DFT results

We ran ωB97M-V/SMD//B3LYP-D4 with no outer waters on aqueous-phase [MoO(H2PO4)(OH)2(H2O)2] (distorted octahedral, doublet, ligand bound by 1 phosphoryl O, protonated at phosphoryl O ×2; ligand, in any protonation state: phosphate) and found that its WBI(Mo–O), ligand phosphoryl group is 0.47, its WBI for the terminal Mo–oxo bond is 1.91, its smallest Wiberg bond order among the Mo–OH bonds is 0.70, its largest Mo–hydroxide Wiberg bond order is 0.77, its lowest Mo–OH2 Wiberg bond index is 0.16 and its highest WBI among the Mo–H2O bonds is 0.30.